Relaxed structures from a DFT study of Bi on N's site at the intrinsic stacking fault on (111) in AlN (F-43m)

They can include metastable forms, forms that only their symmetry keeps from distorting, and reference structures, such as a clean host or a free molecule. Many lattices were held, and may come from another functional. Learned potentials proposed many of the starting structures, and made any amorphous part.

A periodic cell with the fault and a point defect at one site (132 Al, 1 Bi and 131 N atoms), relaxed in r2SCAN:
264
Lattice="9.2651 -5.3492 0 0 10.6984 0 0 0 27.6933" pbc="T T T"
Al 7.72 -2.676 0.017
Al 3.089 -0.002 0.014
Al 6.177 -0.001 0.017
Al 1.545 2.672 0.014
Al 4.635 2.673 0.017
Al 7.723 2.672 0.017
Al 0 5.346 0.017
Al 3.09 5.346 0.017
Al 6.178 5.348 0.017
Al 1.545 8.02 0.017
Al 4.633 8.021 0.017
Al 0.002 10.696 0.014
N 7.719 -2.675 1.904
N 0.002 -0.002 1.9
N 3.088 -0.002 1.9
N 6.177 0 1.904
N 1.545 2.671 1.9
N 4.636 2.674 1.904
N 7.724 2.672 1.904
N 0 5.346 1.904
N 3.09 5.346 1.904
N 6.179 5.349 1.904
N 1.545 8.019 1.904
N 4.632 8.022 1.904
Al 4.632 -0.892 2.522
Al 7.72 -0.892 2.528
Al 0 1.782 2.521
Al 3.09 1.782 2.521
Al 6.18 1.782 2.528
Al 1.545 4.453 2.522
Al 4.636 4.457 2.528
Al 7.724 4.457 2.522
Al 0.001 7.128 2.528
Al 3.09 7.128 2.528
Al 6.175 7.131 2.528
Al 1.545 9.804 2.521
N 6.173 -3.565 4.417
N 9.264 -3.567 4.407
N 4.629 -0.89 4.408
N 7.717 -0.891 4.417
N 3.091 1.782 4.407
N 6.182 1.784 4.417
N 1.545 4.451 4.408
N 4.638 4.459 4.417
N 7.727 4.459 4.408
N 0.001 7.125 4.417
N 3.089 7.126 4.417
N 1.545 9.803 4.407
Al 7.72 -4.457 5.031
Al 6.169 -1.779 5.036
Al 9.263 -1.784 5.031
Al 1.545 0.89 5.022
Al 4.636 0.892 5.03
Al 3.092 3.565 5.03
Al 6.187 3.57 5.036
Al 1.545 6.229 5.036
Al 0.002 8.911 5.031
Al 3.089 8.911 5.031
Al 7.722 0.89 5.05
Al 4.634 6.239 5.05
N 7.719 -4.453 6.917
N 6.158 -1.773 6.922
N 9.259 -1.785 6.917
N 1.545 0.89 6.906
N 4.637 0.897 6.917
N 7.722 0.89 6.944
N 3.096 3.565 6.917
N 6.197 3.576 6.922
N 1.545 6.217 6.922
N 4.634 6.24 6.944
N 0.005 8.908 6.917
N 3.086 8.908 6.917
Al 7.701 -2.664 7.524
Al 3.092 -0.002 7.522
Al 1.545 2.676 7.522
Al 4.654 2.685 7.524
Al 9.264 5.347 7.522
Al 1.545 7.999 7.524
Al 6.171 0.005 7.565
Al 7.73 2.677 7.565
Al 0 5.339 7.565
Al 3.091 5.339 7.565
Al 6.185 5.354 7.565
Al 4.625 8.026 7.565
N 7.678 -2.65 9.399
N 0.002 0 9.407
N 3.088 0 9.407
N 1.545 2.673 9.407
N 4.677 2.699 9.398
N 1.545 7.972 9.399
N 6.164 0.01 9.461
N 9.264 -0.018 9.461
N 7.738 2.68 9.46
N 3.092 5.331 9.461
N 6.191 5.359 9.461
N 4.617 8.03 9.461
Al 9.216 -3.538 9.964
Al 3.139 1.811 9.963
Al 1.545 9.748 9.964
Al 6.167 -3.553 10.082
Al 4.618 -0.884 10.091
Al 7.705 -0.89 10.082
Al 6.188 1.796 10.082
Al 1.545 4.44 10.091
Al 4.65 4.459 10.082
Al 7.737 4.466 10.091
Al 0.007 7.116 10.082
Al 3.083 7.116 10.082
N 9.197 -3.527 11.82
N 3.158 1.822 11.82
N 1.545 9.726 11.82
N 6.166 -3.549 11.977
N 4.609 -0.878 11.998
N 7.701 -0.891 11.977
N 6.189 1.8 11.977
N 1.545 4.429 11.999
N 4.654 4.458 11.977
N 7.746 4.471 11.998
N 0.011 7.113 11.976
N 3.08 7.113 11.977
Al 1.545 0.891 12.089
Al 7.723 -4.434 12.606
Al 6.157 -1.772 12.621
Al 9.245 -1.797 12.607
Al 4.632 0.915 12.606
Al 7.722 0.891 12.599
Al 3.11 3.552 12.607
Al 6.198 3.578 12.621
Al 1.545 6.216 12.621
Al 4.633 6.24 12.599
Al 0.022 8.903 12.607
Al 3.068 8.903 12.607
N 6.14 -1.762 14.519
N 9.171 -1.683 14.512
Bi 1.545 0.892 14.465
N 4.767 0.923 14.512
N 7.722 0.891 14.483
N 9.227 3.434 14.512
N 6.215 3.587 14.519
N 3.184 3.666 14.512
N 1.545 6.197 14.519
N 4.633 6.24 14.483
N 7.588 6.272 14.512
N 3.129 8.783 14.512
Al 4.592 -0.868 15.135
Al 7.648 -0.829 15.133
Al 9.248 1.687 15.133
Al 6.269 1.815 15.133
Al 1.545 4.41 15.135
Al 4.707 4.52 15.133
Al 7.763 4.481 15.135
Al 3.107 7.036 15.133
Al 6.086 7.164 15.133
Al 8.884 -3.346 15.31
Al 3.471 2.003 15.309
Al 1.545 9.366 15.31
N 4.619 -0.884 17.037
N 7.704 -0.879 17.029
N 6.197 1.792 17.029
N 9.264 1.761 17.029
N 1.545 4.44 17.037
N 4.651 4.47 17.03
N 7.736 4.465 17.037
N 3.091 7.11 17.029
N 6.158 7.141 17.029
N 9.183 -3.519 17.141
N 3.171 1.83 17.141
N 1.545 9.711 17.141
Al 1.545 0.891 17.588
Al 6.168 -1.778 17.651
Al 9.251 -1.747 17.702
Al 4.673 0.886 17.702
Al 7.722 0.891 17.666
Al 9.241 3.534 17.702
Al 3.104 3.602 17.702
Al 6.187 3.571 17.651
Al 1.545 6.229 17.651
Al 4.633 6.24 17.666
Al 7.682 6.234 17.702
Al 3.114 8.883 17.702
N 6.182 -1.787 19.547
N 1.545 0.891 19.521
N 6.173 3.563 19.547
N 1.545 6.245 19.547
N 4.65 0.882 19.579
N 7.722 0.891 19.555
N 0 3.583 19.579
N 3.09 3.583 19.579
N 9.25 3.555 19.579
N 4.633 6.24 19.556
N 7.705 6.231 19.579
N 3.104 8.905 19.579
Al 4.645 -2.679 20.191
Al 7.723 -2.676 20.183
Al 0.004 0.001 20.173
Al 3.086 0.001 20.173
Al 6.186 -0.009 20.191
Al 1.545 2.67 20.173
Al 4.632 2.673 20.183
Al 7.71 2.67 20.191
Al 6.169 5.34 20.191
Al 0.004 5.36 20.191
Al 3.086 5.36 20.191
Al 1.545 8.024 20.183
N 4.638 -2.678 22.075
N 7.722 -2.676 22.071
N 0.003 0 22.065
N 3.088 0 22.065
N 6.182 -0.005 22.075
N 1.545 2.671 22.065
N 4.634 2.673 22.071
N 7.717 2.671 22.075
N 6.174 5.344 22.075
N 0.002 5.353 22.075
N 3.088 5.353 22.075
N 1.545 8.023 22.071
Al 1.545 -0.891 22.69
Al 4.633 -0.892 22.691
Al 7.725 -0.894 22.696
Al 0.002 1.781 22.69
Al 3.088 1.781 22.69
Al 6.175 1.779 22.696
Al 1.545 4.455 22.691
Al 4.63 4.455 22.696
Al 7.723 4.457 22.691
Al 0 7.134 22.696
Al 3.09 7.134 22.696
Al 6.18 7.129 22.696
N 4.632 -0.893 24.579
N 7.722 -0.894 24.582
N 0.001 1.781 24.578
N 3.089 1.781 24.578
N 6.177 1.781 24.582
N 1.545 4.455 24.579
N 4.633 4.455 24.582
N 7.723 4.456 24.579
N 0.001 7.131 24.582
N 3.089 7.131 24.582
N 6.178 7.13 24.582
N 1.545 9.805 24.578
Al 7.723 -4.459 25.201
Al 6.177 -1.785 25.201
Al 1.545 0.89 25.199
Al 4.633 0.89 25.201
Al 7.722 0.89 25.202
Al 0.001 3.563 25.201
Al 3.089 3.563 25.201
Al 6.178 3.565 25.201
Al 1.545 6.238 25.201
Al 4.633 6.239 25.202
Al 0.002 8.914 25.201
Al 3.089 8.914 25.201
N 7.722 -4.459 27.088
N 6.176 -1.785 27.088
N 1.545 0.889 27.085
N 4.633 0.89 27.088
N 7.722 0.889 27.089
N 0 3.563 27.088
N 3.09 3.563 27.088
N 6.179 3.565 27.088
N 1.545 6.237 27.088
N 4.633 6.238 27.089
N 0.002 8.913 27.088
N 3.089 8.913 27.088

A periodic cell with the fault and a point defect at one site (132 Al, 1 Bi and 131 N atoms), relaxed in r2SCAN:
264
Lattice="9.2651 -5.3492 0 0 10.6984 0 0 0 27.6933" pbc="T T T"
Al 4.633 -2.673 0.02
Al 7.722 -2.676 0.02
Al 3.088 0.002 0.025
Al 6.178 -0.001 0.02
Al 1.545 2.674 0.025
Al 4.631 2.674 0.025
Al 7.72 2.674 0.02
Al 0.001 5.349 0.02
Al 6.175 5.35 0.02
Al 9.263 5.349 0.02
Al 3.088 5.352 0.02
Al 1.543 8.026 0.02
N 4.633 -2.674 1.909
N 7.721 -2.676 1.909
N 3.088 0.001 1.914
N 6.178 -0.001 1.909
N 1.545 2.674 1.914
N 4.632 2.674 1.914
N 7.721 2.674 1.909
N 0.001 5.349 1.909
N 6.176 5.349 1.909
N 9.264 5.348 1.909
N 3.088 5.351 1.909
N 1.544 8.024 1.909
Al 6.177 -3.566 2.532
Al 1.544 -0.891 2.533
Al 4.633 -0.891 2.533
Al 7.722 -0.892 2.532
Al 0 1.782 2.533
Al 3.088 1.783 2.537
Al 6.177 1.782 2.533
Al 1.545 4.458 2.533
Al 4.632 4.458 2.533
Al 7.72 4.457 2.532
Al 0 7.132 2.532
Al 3.088 7.134 2.532
N 6.177 -3.567 4.421
N 1.545 -0.891 4.422
N 4.633 -0.891 4.422
N 7.722 -0.893 4.422
N 0.001 1.782 4.422
N 3.089 1.783 4.426
N 6.177 1.782 4.422
N 1.545 4.457 4.422
N 4.632 4.457 4.422
N 7.72 4.457 4.422
N 0 7.132 4.421
N 3.089 7.133 4.422
Al 7.722 -4.458 5.044
Al 3.089 -1.783 5.046
Al 6.177 -1.783 5.044
Al 1.544 0.891 5.047
Al 4.633 0.891 5.047
Al 7.721 0.891 5.044
Al 0.001 3.565 5.046
Al 3.089 3.566 5.047
Al 6.176 3.565 5.046
Al 1.545 6.24 5.044
Al 4.633 6.24 5.044
Al 0.001 8.915 5.044
N 7.724 -4.457 6.932
N 3.089 -1.783 6.936
N 6.175 -1.783 6.932
N 1.545 0.891 6.936
N 4.633 0.891 6.936
N 7.72 0.892 6.932
N 0.001 3.565 6.936
N 3.089 3.565 6.936
N 6.177 3.565 6.936
N 1.544 6.237 6.932
N 4.634 6.237 6.932
N 0.004 8.915 6.931
Al 7.718 -2.673 7.554
Al 0 -0.001 7.556
Al 3.089 0.001 7.559
Al 6.178 -0.001 7.556
Al 9.262 0.001 7.554
Al 1.546 2.673 7.559
Al 4.632 2.673 7.559
Al 7.725 2.676 7.554
Al 3.089 5.349 7.556
Al 6.182 5.35 7.555
Al 1.546 8.019 7.554
Al 4.633 8.019 7.554
N 7.713 -2.668 9.44
N 0.003 0 9.445
N 6.176 0 9.445
N 9.256 0.003 9.44
N 7.731 2.681 9.44
N 3.09 5.346 9.445
N 6.189 5.353 9.44
N 1.547 8.011 9.44
N 4.632 8.011 9.44
N 3.09 0.001 9.452
N 1.547 2.673 9.452
N 4.633 2.673 9.452
Al 6.178 -3.567 10.075
Al 9.252 -3.56 10.054
Al 4.635 -0.909 10.054
Al 7.719 -0.891 10.078
Al 3.09 1.782 10.077
Al 6.193 1.789 10.054
Al 1.532 4.466 10.054
Al 4.648 4.466 10.054
Al 7.726 4.459 10.078
Al 0.001 7.131 10.075
Al 3.09 7.127 10.078
Al 1.544 9.789 10.054
N 9.236 -3.554 11.931
N 4.638 -0.926 11.931
N 6.209 1.795 11.931
N 1.519 4.477 11.931
N 4.661 4.477 11.931
N 1.541 9.773 11.931
N 6.178 -3.567 11.966
N 7.723 -0.893 11.972
N 3.09 1.782 12.012
N 7.723 4.457 11.972
N 0.002 7.131 11.966
N 3.09 7.131 11.972
Al 1.474 0.849 12.501
Al 4.706 0.849 12.501
Al 3.09 3.648 12.501
Al 3.09 -1.782 12.6
Al 6.184 -1.791 12.601
Al 7.731 0.889 12.601
Al 0.003 3.564 12.6
Al 6.177 3.564 12.6
Al 9.261 3.558 12.601
Al 1.543 6.248 12.601
Al 4.637 6.248 12.601
Al 7.714 6.238 12.601
N 1.463 0.843 14.339
N 4.716 0.843 14.339
N 3.09 3.66 14.339
N 3.09 -1.758 14.498
N 6.194 -1.79 14.483
N 7.735 0.88 14.483
Al 3.09 1.782 14.506
N 0.024 3.552 14.498
N 6.156 3.552 14.498
N 9.251 3.559 14.483
N 7.709 6.229 14.483
N 1.548 6.257 14.483
N 4.631 6.257 14.483
Al 6.178 -3.567 15.105
Al 1.524 -0.881 15.111
Al 4.655 -0.881 15.111
Al 7.739 -0.902 15.11
Al 0.001 1.759 15.111
Al 6.179 1.759 15.111
Al 7.705 4.447 15.11
Al 1.566 4.469 15.111
Al 4.614 4.47 15.111
Al 0.001 7.132 15.105
Al 3.09 7.151 15.11
Bi 3.089 1.783 16.92
N 6.178 -3.566 16.991
N 9.134 -3.602 17.013
N 4.73 -0.988 17.013
N 7.762 -0.915 17.003
N 6.309 1.747 17.013
N 7.681 4.434 17.003
N 1.51 4.589 17.013
N 4.669 4.59 17.013
N 0.001 7.132 16.991
N 3.089 7.179 17.003
N 1.448 9.71 17.013
Al 6.257 -1.839 17.629
Al 3.089 -1.735 17.619
Al 7.809 0.851 17.629
Al 0.042 3.542 17.618
Al 6.136 3.542 17.619
Al 9.187 3.51 17.629
Al 7.634 6.2 17.629
Al 1.536 6.337 17.629
Al 4.642 6.337 17.629
Al 1.181 0.681 17.818
Al 4.997 0.681 17.818
Al 3.089 3.986 17.818
N 3.089 -1.759 19.521
N 6.21 -1.791 19.536
N 7.745 0.867 19.536
N 0.021 3.554 19.521
N 6.156 3.554 19.521
N 9.232 3.558 19.535
N 7.697 6.217 19.536
N 1.554 6.274 19.536
N 4.624 6.274 19.535
N 1.466 0.846 19.665
N 4.712 0.846 19.665
N 3.089 3.657 19.665
Al 7.744 -2.694 20.158
Al 4.638 -2.644 20.157
Al 3.089 0.003 20.182
Al 6.244 -0.038 20.246
Al 1.547 2.674 20.182
Al 4.63 2.674 20.182
Al 7.698 2.655 20.158
Al 0.029 5.339 20.158
Al 6.148 5.339 20.157
Al 9.198 5.311 20.246
Al 3.089 5.427 20.246
Al 1.539 8.054 20.158
N 4.635 -2.66 22.053
N 7.732 -2.683 22.053
N 3.088 0.001 22.079
N 6.207 -0.017 22.112
N 1.545 2.675 22.079
N 4.632 2.675 22.079
N 7.71 2.666 22.053
N 0.014 5.345 22.053
N 6.163 5.345 22.053
N 9.235 5.333 22.112
N 3.088 5.384 22.112
N 1.542 8.039 22.053
Al 6.177 -3.566 22.674
Al 1.54 -0.886 22.698
Al 4.637 -0.886 22.698
Al 7.748 -0.907 22.702
Al 0.002 1.777 22.698
Al 3.088 1.784 22.699
Al 6.174 1.777 22.698
Al 7.694 4.443 22.702
Al 1.551 4.459 22.698
Al 4.626 4.459 22.698
Al 0 7.133 22.674
Al 3.088 7.164 22.702
N 6.176 -3.565 24.567
N 1.542 -0.89 24.586
N 4.634 -0.89 24.586
N 7.732 -0.898 24.586
N -0.001 1.782 24.586
N 3.088 1.784 24.588
N 6.177 1.782 24.586
N 1.545 4.459 24.586
N 4.631 4.459 24.586
N 7.709 4.452 24.586
N 0 7.133 24.567
N 3.088 7.147 24.586
Al 3.088 -1.775 25.211
Al 6.18 -1.784 25.2
Al 1.544 0.892 25.208
Al 4.632 0.892 25.208
Al 7.724 0.89 25.2
Al 0.006 3.563 25.211
Al 3.088 3.567 25.208
Al 6.17 3.563 25.211
Al 9.261 3.565 25.2
Al 1.544 6.245 25.2
Al 4.632 6.245 25.2
Al 7.717 6.239 25.2
N 3.088 -1.78 27.097
N 6.178 -1.784 27.089
N 1.544 0.892 27.096
N 4.633 0.892 27.096
N 7.723 0.891 27.089
N 0.002 3.565 27.097
N 3.088 3.567 27.096
N 6.174 3.565 27.097
N 9.263 3.565 27.089
N 1.544 6.243 27.089
N 4.632 6.243 27.089
N 7.719 6.24 27.089

A periodic cell with the fault and a point defect at one site (132 Al, 1 Bi and 131 N atoms), relaxed in r2SCAN:
264
Lattice="9.2651 -5.3492 0 0 10.6984 0 0 0 27.6933" pbc="T T T"
Al 4.634 -2.676 0.008
Al 7.72 -2.673 0.008
Al 0.003 0.002 0.004
Al 3.089 0 0.003
Al 6.176 0.002 0.004
Al 1.545 2.676 0.003
Al 4.635 2.676 0.003
Al 7.724 2.676 0.008
Al 3.09 5.347 0.004
Al -0.001 5.351 0.008
Al 6.18 5.351 0.008
Al 1.546 8.022 0.008
N 7.719 -2.671 1.897
N 0.006 0.003 1.89
N 3.09 -0.001 1.89
N 6.173 0.003 1.89
N 9.263 0.002 1.897
N 1.544 2.676 1.89
N 4.635 2.676 1.89
N 7.726 2.678 1.897
N 3.09 5.345 1.89
N 6.182 5.352 1.897
N 1.546 8.02 1.897
N 4.634 8.02 1.897
Al 6.178 -3.565 2.527
Al 1.546 -0.893 2.512
Al 4.633 -0.893 2.512
Al 7.714 -0.886 2.515
Al 0 1.785 2.512
Al 3.09 1.784 2.506
Al 6.18 1.785 2.512
Al 1.543 4.459 2.512
Al 4.636 4.459 2.512
Al 7.73 4.463 2.516
Al 0.001 7.133 2.527
Al 3.09 7.124 2.516
N 6.178 -3.565 4.421
N 9.264 -3.56 4.4
N 4.63 -0.896 4.4
N 7.705 -0.881 4.402
N 3.09 1.784 4.393
N 6.18 1.789 4.4
N 1.54 4.458 4.4
N 4.64 4.458 4.4
N 7.74 4.468 4.402
N 0.001 7.133 4.42
N 3.09 7.112 4.402
N 1.549 9.803 4.4
Al 7.727 -4.452 5.043
Al 6.171 -1.78 5.043
Al 9.247 -1.771 5.007
Al 1.543 0.891 5.008
Al 4.636 0.891 5.008
Al 7.717 0.897 5.043
Al 3.09 3.569 5.008
Al 6.197 3.578 5.007
Al 1.544 6.234 5.043
Al 4.636 6.234 5.043
Al 0.008 8.918 5.043
Al 3.09 8.893 5.007
N 7.732 -4.448 6.938
N 6.165 -1.778 6.938
N 9.224 -1.759 6.883
N 1.546 0.892 6.897
N 4.633 0.892 6.897
N 7.712 0.902 6.938
N 3.09 3.566 6.897
N 6.22 3.591 6.883
N 1.542 6.227 6.938
N 4.637 6.227 6.938
N 0.015 8.92 6.938
N 3.09 8.867 6.883
Al 3.09 -0.059 7.455
Al 1.494 2.705 7.455
Al 4.685 2.705 7.456
Al 7.713 -2.664 7.562
Al 0.01 0.005 7.566
Al 6.17 0.005 7.566
Al 9.253 0.003 7.562
Al 7.731 2.685 7.562
Al 3.09 5.34 7.566
Al 6.192 5.352 7.562
Al 1.55 8.011 7.562
Al 4.629 8.011 7.562
N 3.089 -0.081 9.318
N 1.475 2.716 9.319
N 4.704 2.716 9.319
N 7.715 -2.665 9.457
N 0.008 0.004 9.467
N 6.171 0.004 9.467
N 9.255 0.001 9.457
N 7.729 2.684 9.457
N 3.09 5.342 9.467
N 6.189 5.351 9.457
N 1.55 8.014 9.457
N 4.629 8.014 9.457
Al 3.09 1.783 9.573
Al 6.178 -3.566 10.079
Al 9.263 -3.563 10.088
Al 4.633 -0.895 10.088
Al 7.719 -0.889 10.1
Al 6.181 1.786 10.088
Al 1.541 4.459 10.088
Al 4.638 4.459 10.088
Al 7.725 4.46 10.1
Al 0.001 7.132 10.079
Al 3.089 7.129 10.1
Al 1.546 9.803 10.088
Bi 3.089 1.783 11.946
N 6.178 -3.566 11.97
N 9.128 -3.575 12.002
N 4.71 -1.007 12.002
N 7.742 -0.903 12.006
N 6.316 1.775 12.002
N 7.702 4.446 12.006
N 1.484 4.582 12.002
N 4.695 4.582 12.002
N 0.001 7.132 11.971
N 3.089 7.155 12.006
N 1.469 9.691 12.002
Al 3.089 -1.76 12.645
Al 6.241 -1.848 12.63
Al 7.81 0.869 12.63
Al 9.203 3.501 12.63
Al 0.021 3.555 12.645
Al 6.158 3.555 12.645
Al 7.634 6.218 12.63
Al 1.521 6.328 12.63
Al 4.658 6.328 12.63
Al 1.16 0.669 12.781
Al 5.018 0.67 12.781
Al 3.089 4.01 12.781
N 3.089 -1.774 14.538
N 6.193 -1.795 14.525
N 7.741 0.884 14.525
N 0.009 3.562 14.538
N 6.17 3.562 14.538
N 9.251 3.554 14.525
N 7.703 6.234 14.525
N 1.542 6.26 14.525
N 4.636 6.26 14.525
N 1.462 0.843 14.622
N 4.717 0.843 14.622
N 3.089 3.663 14.622
Al 3.09 1.783 15.06
Al 6.178 -3.566 15.16
Al 9.229 -3.559 15.194
Al 4.646 -0.928 15.194
Al 7.727 -0.894 15.151
Al 6.216 1.791 15.194
Al 1.52 4.486 15.194
Al 4.659 4.487 15.194
Al 7.717 4.455 15.151
Al 0.001 7.132 15.161
Al 3.089 7.138 15.151
Al 1.533 9.771 15.194
N 6.178 -3.566 17.04
N 7.717 -0.889 17.037
N 3.089 1.783 16.986
N 7.727 4.46 17.037
N 0.001 7.132 17.04
N 3.089 7.127 17.037
N 9.249 -3.556 17.063
N 4.633 -0.911 17.063
N 6.195 1.793 17.063
N 1.528 4.467 17.063
N 4.651 4.467 17.063
N 1.546 9.787 17.063
Al 1.55 0.894 17.629
Al 4.629 0.894 17.628
Al 3.089 3.561 17.629
Al 6.181 -1.787 17.666
Al 9.256 -1.777 17.673
Al 7.727 0.89 17.666
Al 6.188 3.572 17.673
Al 9.263 3.563 17.667
Al 1.544 6.245 17.666
Al 4.635 6.246 17.666
Al 7.717 6.239 17.666
Al 3.09 8.904 17.673
N 1.547 0.893 19.529
N 4.631 0.893 19.528
N 3.089 3.564 19.529
N 6.18 -1.785 19.552
N 9.262 -1.781 19.557
N 7.725 0.891 19.553
N 6.182 3.569 19.557
N 9.264 3.564 19.553
N 1.545 6.244 19.552
N 4.634 6.244 19.552
N 7.719 6.24 19.553
N 3.09 8.911 19.557
Al 4.635 -2.674 20.178
Al 7.722 -2.675 20.178
Al 0.005 0.002 20.166
Al 3.089 0.002 20.16
Al 6.174 0.002 20.165
Al 1.547 2.674 20.16
Al 4.631 2.674 20.16
Al 7.722 2.674 20.178
Al 3.089 5.345 20.165
Al 6.177 5.35 20.178
Al 0.002 5.35 20.178
Al 1.544 8.024 20.178
N 4.634 -2.675 22.064
N 7.721 -2.674 22.064
N 0.004 0.002 22.056
N 3.09 0.001 22.051
N 6.176 0.002 22.055
N 1.546 2.675 22.052
N 4.633 2.675 22.051
N 7.723 2.675 22.064
N 3.09 5.347 22.055
N 0.001 5.35 22.064
N 6.179 5.35 22.064
N 1.545 8.023 22.064
Al 6.178 -3.566 22.686
Al 1.547 -0.89 22.68
Al 4.632 -0.89 22.68
Al 7.72 -0.89 22.682
Al 0.003 1.784 22.68
Al 3.09 1.783 22.675
Al 6.176 1.784 22.68
Al 1.545 4.456 22.68
Al 4.634 4.456 22.68
Al 7.725 4.46 22.682
Al 0.001 7.133 22.686
Al 3.09 7.13 22.682
N 6.178 -3.566 24.573
N 1.547 -0.891 24.568
N 4.633 -0.891 24.568
N 7.72 -0.89 24.57
N 0.002 1.785 24.568
N 3.089 1.784 24.563
N 6.177 1.785 24.568
N 1.545 4.457 24.568
N 4.634 4.457 24.568
N 7.724 4.459 24.57
N 0.001 7.133 24.573
N 3.09 7.13 24.57
Al 7.723 -4.456 25.192
Al 3.09 -1.784 25.19
Al 6.176 -1.782 25.192
Al 1.546 0.893 25.188
Al 4.633 0.893 25.188
Al 7.721 0.893 25.192
Al 0 3.568 25.19
Al 3.089 3.566 25.188
Al 6.179 3.567 25.191
Al 1.545 6.24 25.192
Al 4.634 6.24 25.192
Al 0.003 8.916 25.192
N 7.723 -4.456 27.079
N 3.09 -1.785 27.078
N 6.176 -1.782 27.079
N 1.546 0.893 27.075
N 4.633 0.893 27.075
N 7.721 0.894 27.079
N -0.001 3.568 27.078
N 3.09 3.565 27.075
N 6.18 3.568 27.079
N 1.545 6.24 27.079
N 4.635 6.239 27.079
N 0.003 8.916 27.079
